ωB97M-V with measured sublimation enthalpies gives the reaction NiCl2(g) + SiH(CH3)3(g) → Ni(s) + SiCl(CH3)3(g) + HCl(g) (remark: this method missed its lab check) a heat of reaction at 298 K (ΔH) of -2.31 eV.